Simulation summary

In the lab, HfTiO4 (orthorhombic, Pbcn) shows an optical gap of 3.42 eV (film, annealed, indirect allowed transition, XPS Hf:Ti 0.38:0.62, optical absorption).
Q: What does mBJ give for HfTiO₄ [No. 11]?
A: The computed largest eigenvalue gap in the neighborhood of the Fermi level is 4.106 eV and the computed ε(lowest unoccupied) − ε(highest occupied) is 4.106 eV.

Task: estimate the SevenNet-0 (machine-learned potential) result for ZnGeN₂ [No. 160].
Answer: elastic stiffness constant C44 58.18 GPa